Computed values

Crystal, Symmetry, Case, Method, Remark, Result
gallium phosphide GaP, F-43m, "recoil event initiated on the gallium sublattice, E_PKA = 27.1 eV, one run, T = 0 K, 144 atoms, CN = 4 (P), initial velocity along [-1 0.15 0.55], 46° off the PKA→bonded neighbor vector, impact parameter b = 1.1 Å to P 4.4 Å ahead", r2SCAN molecular dynamics, -, "t(E_pot,max) 95.6 fs; distance between the recoiling atom and its original site at the time of maximum PE 4.19 Å; shortest Ga-Ga interatomic distance in the supercell during the trajectory 1.92 Å; closest approach between any gallium atom and any phosphorus atom in the cell 1.75 Å; shortest P-P interatomic distance in the supercell during the trajectory 1.98 Å"
Cl–Si(111) (one Si–Cl bond per top-layer atom), -, "surface Cl atom (bonded to Si; 3.3 Å above the adsorbate-free surface's top heavy atom) beside reacted ClF3 (split into Cl (on Si), 2 × F (on Si) and Cl2FSi (with Cl2Si from the slab, with no bond to the surface)), 0.87 nm⁻² coverage", r2SCAN ΔSCF on r2SCAN+rVV10 geometries, other products may be lower, "Cl 2p3/2 BE (vs. E_vac of the adsorbate-free surface, one-point calibration to experiment) 206.21 eV"
amorphous In-Ga oxide (In:Ga = 1:5), -, "O atom (bonded to 2 In and 1 Ga; 3.08 Å from the defect) at an O vacancy (charge +2; the missing O was bonded to 1 In and 2 Ga; nearest metals Ga at 1.9 Å, In at 2.2 Å, Ga at 2.3 Å, Ga at 3.2 Å and Ga at 3.3 Å)", r²SCAN, such values missed their lab check; a learned potential made the glass, ¹⁷O quadrupole coupling constant (C_Q) 4.71 MHz; electric field gradient asymmetry parameter 0.72
amorphous InGaZnO_x (In/Ga/Zn molar ratio 3/1/2), -, "11 O atoms (those within 4 Å of the defect) at an O vacancy (charge +2; the missing O was bonded to 3 In; nearest metals In at 2.5 Å, In at 2.6 Å, In at 3.0 Å, Zn at 3.2 Å and Zn at 3.4 Å)", r²SCAN, "not checked against measurements; a learned potential made the glass; without the cell's charged background, about 0.2 eV higher per unit of positive charge", average defect-induced change in the initial-state O 1s binding energy of the same atoms -0.06 eV
amorphous In-Ga-Zn oxide (In:Ga:Zn = 1:2:1), -, "Zn atom (bonded to 4 O; 3.72 Å from the defect) at interstitial H (charge +1; as a hydroxyl; nearest metals In at 2.6 Å, Zn at 2.7 Å, In at 2.8 Å, Zn at 2.9 Å and In at 3.0 Å)", r²SCAN, "not checked against measurements; a learned potential made the glass; without the cell's charged background, about 0.2 eV higher per unit of positive charge; with the core hole its sign may differ", "ΔEB(Zn 1s, initial state) with respect to the pristine-film Zn average 0.25 eV; initial-state ΔBE(Zn 1s) vs. the same atom without the defect 0.03 eV"
LaF3(0001) facet, -, "ligand transfer F* + Al(CH3)2(OCH3) → OCH3* + AlF(CH3)2, which hands OCH3 to a top La atom (originally bonded to 9 F), lateral cell area of 1.33 nm²", ωB97M-V//r2SCAN+rVV10, not checked against measurements, adsorption energy of the unreacted molecule (negative = exothermic) -2.28 eV
tetragonal SrTiO3, -, "Pd dopant on a Ti site, spin magnetic moments of 1 and 2 μB in charge states -1 and -2, respectively", HISS, depends on the cell's size; may include a distortion of the host itself, "ΔQ (-1/-2) 2.58 amu^½ Å; largest atom displacement on changing charge state, -1/-2 0.18 Å"
clean W(110) surface, -, "Si atom (in C5H13O2Si; bonded to 2 O and C, and to W of the surface) of reacted Si(nPr)(OMe)3 (split into C5H13O2Si (on W) and CH3O (on W)), 0.67 nm⁻² coverage", RPBE ΔSCF on r2SCAN+rVV10 geometries, not checked against measurements; other products may be lower, "core-level Si 2p3/2 binding-energy shift (relative to Si bonded to 3 O and C in gaseous Si(nPr)(OMe)3, after adding the adsorbate-free surface's work function) -1.47 eV"
clean monoclinic HfO2(001) surface, -, "Cl atom (bonded to Si; Cl-Si 2.16 Å) of intact adsorbed Si2Cl6, 0.95 nm⁻² coverage", r2SCAN ΔSCF on r2SCAN+rVV10 geometries, "its lab check passed, but had no case like this; the surface is metastable, as it has a lower form; at best metastable, as a reacted form is lower", "Cl 2p3/2 BE (vs. E_vac of the adsorbate-free surface, one-point calibration to experiment) 203.47 eV"
"hydroxylated β-Ga2O3(010), with 5.8 terminal OH and 5.8 bridging OH per nm²", -, "surface Ga atom (bonded to 4 O, and to 2 O of the adsorbate; 1.9 Å below the adsorbate-free surface's top heavy atom) beside the adsorbed product of the step OH* + HCOOH → O2CH* + H2O, coverage 0.73 per nm²", PBEsol ΔSCF on r2SCAN+rVV10 geometries, "its lab check passed, but had no case like this; its calibration, in a metal, may not carry over; the product may have lower forms", "Ga 2p3/2 BE (vs. E_vac of the adsorbate-free surface, one-point calibration to experiment) 1122.40 eV"
rupture of the Ti–O linkage of Ti(OH)3-OTi(OH)3 (a molecular model of TiO2) in water on attack by HO2⁻ (whose O–O linkage stays intact), -, "3 added explicit waters, c(etchant) = 1 mol/L, via initial addition of the new group to the metal", r2SCAN-D4/SMD//B3LYP-D4, "this method missed its lab check; the metal has fewer neighbors than in many solids, so may react far more easily than its film; the metal may hold too few waters; ωB97M-V's barriers on metals are below measured ones; forms with a further bridge, which can be much lower, were left out", Gibbs free energy of activation ΔG‡ at 25 °C for the greatest climb from the reactants or any previously reached minimum 44.0 kJ/mol; per-bond log10 TST rate (rate in s⁻¹) for 1 M etchant at T = 25 °C 5.1
RhCl(CO)2 adsorbed on Al/Rh-terminated RhAl(110) precovered with 15.8 Al per nm², -, 1.01 nm² cell, rev-vdW-DF2, the surface itself rearranges; a bond is so stretched that an adsorbate may be little more than its pieces; an adsorbed state may be short-lived; it may split as it lands, shortest adsorbate-to-substrate Rh–Al bond distance 2.46 Å; shortest adsorbate-to-substrate Cl–Al bond distance 2.18 Å; maximum Rh-C bond length within the adsorbate 1.94 Å; intra-adsorbate C–O bond length 1.15 Å
TiC, Fm-3m, Cr on Ti's site, RPBE on r2SCAN geometries, -, "Cr site moment, m(Cr) 0.96 μ_B"
C, Fd-3m, "N on C's site next to Sn on C's site, charge 0, spin 1/2, about Cs symmetry, nucleus: C with 3 C at 1.49 to 1.50 Å, with the most spin", r2SCAN on HSE06 geometries, -, integrated spin magnetization in the atom's Voronoi volume 0.562 electrons
Ni(CH3N(CH3)CH2C(CH3)O)* → Ni* + CH3N(CH3)CH2C(CH3)O* on the Al-terminated NiAl(100) surface, -, -, RPBE//rev-vdW-DF2, this method puts whole depositions too far uphill, ΔrE for separately adsorbed species -0.32 eV
wurtzite AlN, P63mc, "Mg on Al's site next to interstitial H, net spin 1 μB at charge -1 and 0 μB at charge -2", r²SCAN, "one charge is never the lowest (negative U); the pair isn't bound at some charges; from an extrapolated curve; such barriers missed their lab check, and real ones can be far lower", "classical thermal barrier for hole capture from the 1D configuration-coordinate model, starting charge state -2 0.69 eV"
"aqueous conversion of [Zr(H3SiO4)2(OH)3(H2O)]⁻ (distorted octahedral, singlet, ligand bound by 2 O, protonated at O ×6) to [Zr(H2SiO4)(H3SiO4)(OH)2(H2O)2]⁻ (octahedral, singlet, ligand bound by 2 O, protonated at O ×5)", -, "balanced by liquid water; ligand, in any protonation state: silicate", ωB97M-V/SMD//B3LYP-D4 with no outer waters, not checked against measurements, standard free energy change ΔG° at 25 °C 22.3 kJ/mol
Mn_5 cluster on a 1T-HfS2 monolayer, -, energetically best arrangement flat on the substrate, r2SCAN+rVV10, the flat form isn't level, "minimum Mn–Mn distance within the cluster 2.55 Å; distance to the nearest surface S atom 2.27 Å; net Bader charge of the cluster 2.62 e; Hirshfeld-partitioned net spin moment on the supported cluster 4.5 μ_B; E_adh (vs. isolated cluster at its as-adsorbed geometry, positive if bound) 6.30 eV"
non-polar orthorhombic HfO2 (space group Pbcn) co-doped with 3.12 cat.% La and 3.12 cat.% P, -, "fully relaxed, single Hf30LaPO64 SQS", r2SCAN+rVV10, -, effective coordination of La atoms 6.5; average first-shell bond length of La 2.391 Å; effective coordination of Hf atoms 5.6; average first-shell bond length of Hf 2.076 Å; effective coordination of P atoms 3.9; average first-shell bond length of P 1.552 Å
cubic ZnS, -, "Na dopant on a Zn site next to an Ag dopant on a Zn site, charge-state-specific ground-state geometry", HSE06, the pair may not be bound; not checked against measurements, (2-/1-) charge transition level above the VBM 1.28 eV; linear pressure coefficient of ε(-1/-2) − E_VBM 10 meV/GPa; pressure coefficient of EC − ε(-1/-2) 53 meV/GPa
hydroxylated monoclinic ZrO2(-111) surface (4.5 bridging OH/nm²), -, "Ta atom (bonded to 5 Cl, and to O of the surface) of intact adsorbed TaCl5, 0.75 nm⁻² coverage", r2SCAN on r2SCAN+rVV10 geometries, a bond of the surface opens, "Bader charge on Ta in the ground state 2.62 e; net Bader charge of the core-ionized tantalum atom, core-hole charge included 2.36 e; core-hole-induced increase in the adsorbate's Bader electron count (overestimates CT) 0.39"
hafnium nitride HfN, Fm-3m, "additional atom of cobalt, in a N site, the original N pushed off it", r²SCAN, -, "net Bader charge of cobalt -1.51 e; Co site moment, m(Co) 0 μ_B; Ω_rel 20.6 Å³; d_min(Co-N) 1.80 Å; d_min(Co-Hf) 2.29 Å"
SiCl overlayer on Rh(100), -, simulation cell of 1.16 nm² in the surface plane, rev-vdW-DF2, "at best metastable in rev-vdW-DF2; a forced packing, past saturation", eΦ at an adsorbate coverage of 11.2 per nm² 5.13 eV; average QTAIM (Bader) charge per adsorbate at 11.2 nm⁻² 0.81 e
"tetragonal (P42/nmc) ZrO2 co-doped with La on 6.25% and Sc on 6.25% of the cation sites, with compensating vacancies on 3.12% of the O sites", -, "fully relaxed, single Zr28La2Sc2O62 SQS", LDA, "not checked against measurements; the tetragonal cell is distorted, and is tetragonal only on average", shortest axis of the pseudocubic unit cell 5.069 Å; intermediate axis length of the pseudocubic unit cell 5.071 Å; longest pseudocubic lattice constant 5.115 Å
"Al(N(CH3)2)2* + CuI* → Al(N(CH3)2)2I* + Cu* on Al/Cu-terminated η2-CuAl(001), axes b < c < a", -, -, harmonic transition-state theory on rev-vdW-DF2, this method missed its lab check on barriers, "lg(kf/s⁻¹) at 200 °C, site-normalised, unit coverages 4.0; lg(kf/s⁻¹) at 300 °C, site-normalised, unit coverages 5.5; lg(kf/s⁻¹) at 400 °C, site-normalised, unit coverages 6.5; log10(k_rev/s⁻¹) at 300 °C, per site at unit coverages 9.0"
a-GaZnO (Ga:Zn = 5:1), -, "11 O atoms (those within 4 Å of the defect) at an O vacancy (charge 0; the missing O was bonded to 3 Ga; nearest metals Ga at 1.4 Å, Ga at 1.6 Å, Ga at 2.0 Å, Ga at 2.8 Å and Zn at 3.1 Å)", r²SCAN, not checked against measurements; a learned potential made the glass, average defect-induced change in the initial-state O 1s binding energy of the same atoms 0.04 eV
a-ZrO2 on a-Al2O3, -, O atom (bonded to 3 Al at 1.75 to 1.96 Å; 4.3 Å from the defect's centre; 4.7 Å into the amorphous Al2O3 from the interface) at an O vacancy (charge +2; 3.0 Å into the amorphous Al2O3 from the interface) in a stack, HSE06 ΔSCF, atoms' shifts narrowly missed their lab check; one small model of the interface; includes a wider rearrangement of the stack, O 1s core-level shift relative to the same atom in the defect-free structure 1.52 eV
2×1-reconstructed Ge(100) with each dimer atom terminated by one H, -, "reaction Ge-H* + SiH(NMe2)3 → Ge-NMe2* + SiH2(NMe2)2 (ligand's swap with surface hydrogen), 1.28 nm² slab cell", r2SCAN+rVV10, not checked against measurements, "precursor-state adsorption energy before reaction (negative = bound) -0.57 eV; E(separated products) − E(separated reactants) 0.62 eV; energy of the separated products relative to the separated reactants, at the best site found 0.53 eV; product-complex energy relative to the separated reactants (products adsorbed, not yet desorbed) 0.13 eV; energy of desorption of the gaseous product 0.49 eV"
single Na adatom on free-standing pristine graphene under 2% biaxial tensile strain, -, "initial adsorption site, periodic layer of 72 atoms per supercell", r2SCAN+rVV10, -, work function of the face carrying the atom 2.73 eV
pristine In0.5Ga0.5As(110), -, "etch step *InCl + HCl(g) → *InCl-Cl + H (on 1 As) (HCl splitting its H-Cl bond; once the site has reacted with 1 HCl), periodic slab with a lateral area of 1.46 nm²", r2SCAN+rVV10, the alloy is an ordered stand-in, zero-point contribution to the adsorption energy of the reactant 0.02 eV
hydroxylated hexagonal La2O3(0001) (10.0 OH/nm²), -, "C atom (in C4H13HfN2O; bonded to 3 H and N; one of 4 alike) of the adsorbed product of the step O-Hf(NMe2)3* + H2O → O-Hf(NMe2)2(OH)* + HNMe2 (earlier: Hf(NMe2)4 binds at O-H and loses NMe2 as HNMe2), 0.83 nm⁻² coverage", HSE06 ΔSCF on r2SCAN+rVV10 geometries, "not checked against measurements; one of several forms of this termination; the surface is metastable, as it has a lower form; the product may have lower forms; a little less sure, as it converged slowly", "C 1s binding-energy shift relative to gas-phase Hf(NMe2)4 (C bonded to 3 H and N), averaged over 8 atoms of this kind -1.95 eV"
amorphous InGaZnO_x (In/Ga/Zn molar ratio 4/1/1), -, "O atom (bonded to 3 In and 2 Zn; 3.55 Å from the defect) at interstitial H (charge +1; as a hydroxyl; nearest metals Ga at 2.6 Å, In at 2.6 Å, In at 2.8 Å, In at 3.0 Å and In at 3.3 Å)", LAK on r2SCAN geometries, such values missed their lab check; a learned potential made the glass; the structure isn't a minimum in HSE06; includes a lasting rearrangement of the glass, ¹⁷O quadrupole coupling constant (C_Q) 2.21 MHz